At the r²SCAN on r²SCAN+rVV10 geometries level, a Xe atom (bonded to 2 F) of intact adsorbed XeF2 on hydroxylated anatase TiO2(001) at a terminal OH coverage of 4.7 nm⁻² (at a coverage of 0.78/nm²) (remark: the real surface's full reconstruction is left out; at best metastable, as a reacted form is lower; less sure, as electrons probably drifted into a level that the hole pulls down) shows a Bader charge of Xe with the core hole (hole charge included) of 1.51 e and a change in adsorbate Bader electron population from the ground state to the core-hole state (overestimates electron transfer) of 0.44.
According to r²SCAN+rVV10, one Xe atom in a-Si:H with C_H = 10 at.% (simulation cell: H12Si108) (at one cell's bottleneck, in a ring of 12 Si atoms, centred 2.44 Å from the nearest atom of the undisturbed glass, closest contact Xe to Si 2.78 Å, at the transition state) (remark: a learned potential made the glass; one of the path's saddles is unconfirmed, so the barrier may be too low; a lower path may be missing) has a net charge on the Xe atom by Bader partitioning of -0.08 e, a greatest distance moved by any atom of the glass of 0.47 Å and a strain energy stored in the glass of 1.90 eV.